Within harmonic transition-state theory on rev-vdW-DF2, the reaction Rh(CH2CHCHCH2)(Cp)* → Rh(CH2CHCHCH2)* + (Cp)* on Rh(111) precovered with 10.2 O per nm² (1.57 nm² cell) (remark: this method missed its lab check on clean surfaces' barriers; an adsorbate's ring lies on the surface, and has nearly left its metal; the saddle has no imaginary mode on a rigid slab; may be too fast, as any rise to the separated fragments isn't counted) is found to have a log10(k_f/s⁻¹) at 200 °C of 10.8, a log10(k_f/s⁻¹) at 300 °C of 11.2 and a log10(k_f/s⁻¹) at 400 °C of 11.4. Within harmonic transition-state theory on rev-vdW-DF2, Al–(Me-amd) bond cleavage in Al(Me-amd)(CH3)2* on Co(0001), giving Al(CH3)2* + Me-amd* (Me-amd: N,N'-dimethylacetamidinate) (remark: this method missed its lab check on barriers) is found to have a log10(k_f/s⁻¹) at 200 °C of 10.4, a log10(k_f/s⁻¹) at 300 °C of 10.9, a log10(k_f/s⁻¹) at 400 °C of 11.3, a log10 of the reverse rate constant in s⁻¹ at 300 °C, per site at unit coverages of 11.8 and a log10 of the reaction probability per incident gas molecule at 300 °C of 0.0. the reaction CH3CH(CH3)OH* → CH3CH(CH3)O* + H* on Ru(0001) precovered with 11.8 F per nm² (1.02 nm² cell) was studied in harmonic transition-state theory on rev-vdW-DF2 (remark: this method missed its lab check on clean surfaces' barriers; may be too fast, as any rise to the separated fragments isn't counted), where its log10(k_f/s⁻¹) at 200 °C equals -7.2, its log10(k_f/s⁻¹) at 300 °C equals -3.5, its log10(k_f/s⁻¹) at 400 °C equals -1.0 and its log10 of the reactive uptake coefficient at 300 °C, excluding site blocking by the layer equals -8.2. the dissociation of adsorbed CHCHCCHCO into adsorbed CHCHCCHC and O on Ir(100) was studied in harmonic transition-state theory on RPBE//rev-vdW-DF2, where its log10(k_f/s⁻¹) at 200 °C equals -1.1, its log10(k_f/s⁻¹) at 300 °C equals 1.2, its log10(k_f/s⁻¹) at 400 °C equals 2.8 and its log10 of the reverse rate constant in s⁻¹ at 300 °C, per site at unit coverages equals 4.9.